Calculated properties

Al₂Ga₈Mg (space group Cmmm, #65)
functional: r2SCAN
cell volume per atom: 18.3 Å^3/atom

Co₂Ba₂CsF₁₁ (space group I4̄m2, #119)
functional: HSE06
maximum absolute local magnetic moment on Co (atomic-sphere integration): 3.19 μB
maximum absolute local magnetic moment on F (atomic-sphere integration): 0.11 μB